| compound | symmetry | system | method | remark | result |
|---|---|---|---|---|---|
| RhIrSr2Ba2O8 | Amm2 | - | MACE-MPA-0 (machine-learned potential) | - | cell volume per atom 15.2 Å³/atom |
| rammelsbergite (nickel diarsenide) | - | (0 1 0) face, 11.5 Å film | DFT (LDA) | doubtful: it includes the strain energy of another functional's geometry | surface energy σ 1.36 J/m^2 |
| Ga3P2As | P3m1 | (11-20) surface, 5.8 Å film | DFT (LDA) | - | nearest-neighbor distance averaged over all atoms 2.335 Å; extent of the slab's atomic coordinates along the surface normal 4.473 Å; minimum interatomic distance 2.301 Å |
| CsCl-type rubidium iodide | - | barium incorporated on the rubidium sublattice (Ba(Rb)), 1 in 16 | DFT-PBEsol | doubtful | total spin magnetic moment of the cell 0.249 μ_B; largest atomic spin magnetic moment 0.078 μ_B |
| KLaTi2O6 | P4/mmm | Hf substituting for La, 1 in 4 | SevenNet-l3i5 (machine-learned potential) | doubtful: the cell's symmetry or starting geometry may have kept it from a lower structure | substitution energy E_sub 2.43 eV |
| CdSr5O6 | Pmmm | - | PBE+D3 | doubtful: it includes the strain energy of another functional's geometry | formation energy from the elements -2.52 eV/atom |
| indium(II) telluride (InTe) | Fm-3m | (0 0 1) face, 6.3 Å film | DFT-PBE | - | near-Fermi-level density of states (DOS, window half-width ≈ 0.2 eV) 0.389 states/eV per atom |
| AlScInN3 | P3m1 | neutral aluminum-on-indium antisite (Al(In)), 24-atom cell, from the pure elements | WC | doubtful: it includes the strain energy of another functional's geometry | formation energy E_f -2.59 eV |